Simulation summary

LAK + Landauer transport predicts that Ru at the Σ11 (113)[1-10] symmetric tilt grain boundary in fcc Rh (substituting for Rh, 2.78 solute atoms per nm²) (remark: the same calculation in r2SCAN missed its lab check on pure metals' clean boundaries; the solute hardly binds there; the solute's site lies off the boundary plane; may not be converged) has a specific resistance added to the clean boundary's of 0.030 fΩ m², a specific resistance of 0.216 fΩ m², a mean electron reflection probability of 34.0 % and a Landauer conductance per area of 1.572 ×10¹⁵ S/m².
PBEsol + Landauer transport predicts that Al substituting for Cu at the asymmetric 37° grain boundary (-4 -3 5)/(-1 0 1) in θ-CuAl2 (most stable configuration found, antisite areal density 3.47 nm⁻²) (remark: the same calculation in r2SCAN missed its lab check on pure metals' clean boundaries; includes any change in the boundary's own structure) has a specific resistance added to the clean boundary's of -0.056 fΩ m².
r²SCAN + Landauer transport gives interstitial O at the asymmetric 77° grain boundary (9 -5 -4 -3)/(-3 8 -5 -7) in hcp Ru (site ranked 1 of 116 from the most stable by a learned potential, 1.09 solute atoms per nm²) (remark: this method missed its lab check on pure metals' clean boundaries) a specific resistance added to the clean boundary's of 0.039 fΩ m², a specific resistance of 0.743 fΩ m², a mean electron reflection probability (incident from the (9 -5 -4 -3) grain) of 52.4 %, a mean electron reflection probability (incident from the (-3 8 -5 -7) grain) of 56.0 % and a Landauer conductance per area of 0.7294 ×10¹⁵ S/m².
LAK + Landauer transport gives H-doped Σ5 (210)[001] symmetric tilt grain boundary in fcc Ir (solute in interstitial positions, 1.21 per nm² of boundary area) (remark: the same calculation in r2SCAN missed its lab check on pure metals' clean boundaries; may not be converged) a specific resistance added to the clean boundary's of -0.010 fΩ m², a specific resistance of 0.477 fΩ m², a mean electron reflection probability of 49.1 % and a Landauer conductance per area of 1.029 ×10¹⁵ S/m².
r²SCAN + Landauer transport predicts that P at the Σ3 (111)[1-10] STGB of Mo (bcc) (solute in interstitial positions, 2.91 per nm² of boundary area) (remark: this method missed its lab check on pure metals' clean boundaries; may not be converged) has a specific resistance added to the clean boundary's of 0.085 fΩ m², a specific resistance of 0.871 fΩ m², a mean electron reflection probability of 51.3 % and a Landauer conductance per area of 0.5888 ×10¹⁵ S/m².
PBEsol + Landauer transport predicts that Mn_Ni substitution at the Σ3 (112)[1-10] STGB in CsCl-type NiAl (with 4.98 solute atoms per square nanometre) (remark: the same calculation in r2SCAN missed its lab check on pure metals' clean boundaries; what a magnetic solute adds depends strongly on the functional; may not be converged) has a specific resistance added to the clean boundary's of 0.401 fΩ m², a specific resistance of 0.682 fΩ m², a mean electron reflection probability of 41.7 % and a Landauer conductance per area of 0.6118 ×10¹⁵ S/m².
PBEsol + Landauer transport gives Ti replacing Si at a (110) twin boundary in NiSi (MnP-type) (with 2.94 solute atoms per square nanometre) (remark: the same calculation in r2SCAN missed its lab check on pure metals' clean boundaries; may not be converged) a specific resistance added to the clean boundary's of 0.51 fΩ m², a specific resistance of 1.65 fΩ m², a mean electron reflection probability of 50.5 % and a Landauer conductance per area of 0.3054 ×10¹⁵ S/m².
r²SCAN + Landauer transport gives the Σ5 (310)[001] symmetric tilt GB in CsCl-type RuAl with Zn on Al sites (with 3.55 solute atoms per square nanometre) (remark: this method missed its lab check on pure metals' clean boundaries; may not be converged) a specific resistance added to the clean boundary's of 0.16 fΩ m², a specific resistance of 2.55 fΩ m², a mean electron reflection probability of 76.9 % and a Landauer conductance per area of 0.3017 ×10¹⁵ S/m².
LAK + Landauer transport gives the Al impurity in a Σ5(001) twist boundary of FCC Cu (Cu-site substitution, solute areal density 1.56 nm⁻²) (remark: the same calculation in r2SCAN missed its lab check on pure metals' clean boundaries; may not be converged) a specific resistance added to the clean boundary's of 0.014 fΩ m², a specific resistance of 0.170 fΩ m², a mean electron reflection probability of 15.8 % and a Landauer conductance per area of 0.9293 ×10¹⁵ S/m².
LAK + Landauer transport predicts that Mo substituting for Al at the Σ5 (210)[001] symmetric tilt grain boundary in L12 Al3Sc (with 2.68 solute atoms per square nanometre) (remark: the same calculation in r2SCAN missed its lab check on pure metals' clean boundaries; may not be converged) has a specific resistance added to the clean boundary's of 1.24 fΩ m², a specific resistance of 2.80 fΩ m², a mean electron reflection probability of 61.7 % and a Landauer conductance per area of 0.2203 ×10¹⁵ S/m².
PBEsol + Landauer transport gives interstitial C solute at the asymmetric Σ17 grain boundary in fluorite-phase CoSi2 with boundary planes (1 -5 5) and (-7 -1 1) and misorientation angle 61.9° (site at rank 3 of 107 in descending stability according to a machine-learned interatomic potential, solute atoms per area 0.99 nm⁻²) (remark: the same calculation in r2SCAN missed its lab check on pure metals' clean boundaries; may depend on the cell's size; may not be converged) a specific resistance added to the clean boundary's of 0.080 fΩ m², a specific resistance of 2.94 fΩ m², a mean electron reflection probability (incident from the (1 -5 5) grain) of 70.4 %, a mean electron reflection probability (incident from the (-7 -1 1) grain) of 70.2 % and a Landauer conductance per area of 0.2388 ×10¹⁵ S/m².
r²SCAN + Landauer transport predicts that Al substituted for Ti at the (011) twin boundary in TiSi2 (C54 structure) (coverage of 0.88 solute atoms per nm², with c the longest axis and a the shortest) (remark: this method missed its lab check on pure metals' clean boundaries; may not be converged) has a specific resistance added to the clean boundary's of 0.239 fΩ m², a specific resistance of 1.07 fΩ m², a mean electron reflection probability of 39.5 % and a Landauer conductance per area of 0.3703 ×10¹⁵ S/m².
r²SCAN + Landauer transport gives Ti at the Σ3 (112)[1-10] symmetric tilt grain boundary in fcc Al (substituting for Al, 1.28 solute atoms per nm²) (remark: this method missed its lab check on pure metals' clean boundaries; the solute changed the boundary's structure; may not be converged) a specific resistance added to the clean boundary's of 0.142 fΩ m², a specific resistance of 0.481 fΩ m², a mean electron reflection probability of 40.5 % and a Landauer conductance per area of 0.8428 ×10¹⁵ S/m².
PBEsol+SOC + Landauer transport predicts that C at the Σ3 (111)[1-10] STGB of W (bcc) (solute in interstitial positions, 2.87 per nm² of boundary area) (remark: the same calculation in r2SCAN missed its lab check on pure metals' clean boundaries; the functionals differ widely on the added resistance; may not be converged) has a specific resistance added to the clean boundary's of -0.010 fΩ m², a specific resistance of 1.43 fΩ m², a mean electron reflection probability of 53.1 % and a Landauer conductance per area of 0.3714 ×10¹⁵ S/m².
PBEsol + Landauer transport predicts that Si-site Ru in the (112)[1-10] symmetric tilt GB of MoSi2 (C11b) (with 1.22 solute atoms per square nanometre) (remark: the same calculation in r2SCAN missed its lab check on pure metals' clean boundaries; may not be converged; sensitive to the cell, as the crystal has few channels) has a specific resistance added to the clean boundary's of 24.8 fΩ m², a specific resistance of 38.5 fΩ m², a mean electron reflection probability of 84.7 % and a Landauer conductance per area of 0.02200 ×10¹⁵ S/m².